{"compound": "In2AlPAs2", "space_group": "Cm", "method": "r²SCAN", "calculated band gap [eV]": 0.9}
{"compound": "ordered Ta0.2Nb0.8Ru", "space_group": "C2/m, no. 12", "method": "r²SCAN", "calculated band gap [eV]": 0.0}
{"compound": "CuO", "system": "(101) film, about 8 Å thick, with S for the outermost O", "method": "PBE+U", "calculated band gap [eV]": 0.0}
{"compound": "Te5Se", "space_group": "C2", "method": "r2SCAN+rVV10", "calculated band gap [eV]": 0.4}
{"compound": "ordered Mg0.2Zn0.8S", "space_group": "I-4, no. 82", "system": "(100) facet, 8.6 Å film", "method": "PBE0@PBE", "calculated band gap [eV]": 3.5}
{"compound": "ordered NaCl0.5Br0.5", "space_group": "R-3m, no. 166", "system": "(11-20) facet, 15.9 Å film", "method": "HSE06@PBE", "calculated band gap [eV]": 5.3}
{"compound": "H4MnO2Cl2", "space_group": "C2/m, no. 12", "method": "HSE", "calculated band gap [eV]": 5.0}
{"compound": "In3GaSe4", "space_group": "Pm", "system": "sheet, 2 layers", "method": "HSE", "calculated band gap [eV]": 1.8}